Computed values

(1 1 0) WVZr surface (space group Imma, No. 74) | r2SCAN meta-GGA | surface energy per unit area 2.63 J m-2
(10-10) Al₃Cu₄ surface (space group R-3, No. 148) | r2SCAN meta-GGA | surface energy per unit area 1.29 J m-2
(0 1 0) double perovskite NbLuCa₂O₆ surface | r2SCAN meta-GGA | surface energy per unit area 1.30 J m-2
(1 1 1) GaFe₇ surface (space group P4/mmm, No. 123) | r2SCAN meta-GGA | surface energy per unit area 2.32 J m-2
(1 0 5) AlFe₅Si₄ surface (space group P4/mmm, No. 123), NM calculation | DFT (PBEsol) | surface energy per unit area 2.35 J m-2
(0 2 1) CNSOF₅ surface (space group P-1, No. 2) | r2SCAN+rVV10 | surface energy per unit area 0.10 J m-2
(1 3 1) Nb₂B₃ surface (space group Cmcm, No. 63) | r2SCAN meta-GGA | surface energy per unit area 2.56 J m-2
La17CrSn6O36 (space group P1), (1-20) surface | r2SCAN meta-GGA | surface energy per unit area 0.72 J m-2